Calculated properties

methylated amorphous SiO₂ with 2.8 Si-CH₃/nm² and 1.4 OH/nm² (model of SiOCH), reaction [C4H12NSi]* + RuCpEt(CO)2 → [C4H12NSi]Ru(C5H5)Et(CO)* + CO (RuCpEt(CO)2 = dicarbonyl(cyclopentadienyl)(ethyl)ruthenium) at a full inhibitor layer of bis(dimethylamino)dimethylsilane (bound by SiMe2(NMe2)2 + H* → SiC4H12N* + C2H7N; 0.7 per nm²), 1.45 nm² cell by ωB97M-V//r2SCAN+rVV10 (remark: not checked against measurements; one patch of a glass that a learned potential made; the slab may have a lower form) -> energy of the adsorbed products relative to the separated reactants 0.77 eV, reaction energy between isolated reactants and isolated products 0.77 eV
layered hexagonal (held flat) AlN with Gd on 8.33% of the cation sites, clamped to the wurtzite phase's (0001) plane at +1% biaxial strain, one quasi-random Al44Gd4N48 cell by HSE06 on r2SCAN+rVV10 geometries (remark: this method missed its lab check; 4f levels left out) -> calculated bandgap energy (counting any defect levels) 3.59 eV
Si(CH₃)₂(OH)–OSiH₃ + H₃PO₄ (aqueous Si–O cleavage, low-k organosilicate cluster model), 3 further explicit waters, etchant at 1 mol/L, direct path with no adduct by B3LYP-D4/C-PCM (remark: this method missed its lab check) -> increase in Gibbs energy at 25 °C across the pair of points setting the barrier in ωB97M-V 100.9 kJ mol⁻¹
gaseous Ti(OMe)3⁺, singlet, cation of: trimethoxotitanium by ωB97X-D3(BJ) -> centre-to-ligand Ti–O distance 1.726 angstrom, ∠O–Ti–O 116 °
OH/NH-covered β-Si₃N₄(0001), with 6.0 OH nm⁻² and 6.0 NH nm⁻², (ethylcyclopentadienyl)(pyrrolyl)ruthenium adsorbed, 1.50 nm² cell by optB88-vdW//r2SCAN+rVV10 (remark: not checked against measurements; the slab has a lower form) -> non-dissociative adsorption energy (negative if bound) -1.21 eV
4H-silicon carbide (P6₃mc), P-vacancy pair (PSi–VC), 4H polytype, charge +2, spin 1/2, on the quasi-cubic site of C and the quasi-cubic site of Si, about C3v symmetry, nucleus: Si with 4 C at 1.87 to 1.93 Å, 3.05 Å from the atom with the most spin, mean of 3 alike by DD-PBE0 on HSE06 geometries -> site spin magnetisation (Voronoi-cell integration) 0.019 electrons
non-crystalline Ga-Zn oxide of metal composition Ga:Zn = 5:1, Ga atom (with a share of the trapped electrons; neighbours O at 1.92, 2.07 and 2.16 Å; H at 1.70 Å; nearest metal Ga at 2.54 Å; 1.17 Å from the defect) at an O vacancy holding one H (charge -1; as H on metal; the missing O was bonded to 2 Ga and 1 Zn; nearest metals Ga at 1.2 Å, Ga at 1.8 Å, Zn at 2.5 Å, Ga at 3.3 Å and Ga at 3.3 Å) by r²SCAN (remark: such values missed their lab check; a learned potential made the glass; metals trap two of the electrons, and in HSE06 such forms are almost never as stable as charge +1; the sign means little, as η is near 1) -> ⁷¹Ga quadrupole coupling C_Q (eQV_zz/h) 22.2 MHz, asymmetry parameter of the nuclear quadrupole interaction 0.85
gaseous tBuCl, name: tert-butyl chloride by CCSD(T)//ωB97X-D3(BJ) (remark: the ion is at best metastable) -> adiabatic ionization potential 10.46 eV
Mo(CO)₅(ads) on Mo₃Si(110) with Si termination by r2SCAN+rVV10//rev-vdW-DF2 (remark: the same calculation in rev-vdW-DF2 missed its lab check; a bond is so stretched that an adsorbate may be little more than its pieces) -> ΔEf [Mo(s), CH₄(g), H₂O(g), H₂(g) reference] 9.13 eV
gas-phase reaction CoCp(CO) + Si(OH)2(OSiH3)2 → CoH(OSi(OH)(OSiH3)2)Cp(CO), second reactant: a molecular model of a geminal silanol; surface modeled: silica by PBE0-D3(BJ)//ωB97X-D3(BJ) (remark: not checked against measurements) -> enthalpic barrier at 298 K from infinitely separated reactants along the singlet reaction path 87.4 kJ mol⁻¹
gas-phase reaction YCp2(OMe) → YCp2 + OMe by a collision-limit estimate on PBE0-D3(BJ) (remark: not checked against measurements) -> maximum possible log10 k∞ at 200 °C, k∞ in s⁻¹ -32.3, maximum possible log10 k∞ at 300 °C, k∞ in s⁻¹ -23.5, maximum possible log10 k∞ at 400 °C, k∞ in s⁻¹ -17.3
In₂O₃ (amorphous), O atom (bonded to 4 In; 3.54 Å from the defect) at interstitial H (charge +1; as a hydroxyl; nearest metals In at 2.4 Å, In at 2.4 Å, In at 2.8 Å, In at 2.9 Å and In at 3.3 Å) by r²SCAN (remark: such values missed their lab check; a learned potential made the glass) -> C_Q(¹⁷O) -2.17 MHz, asymmetry parameter of the nuclear quadrupole interaction 0.66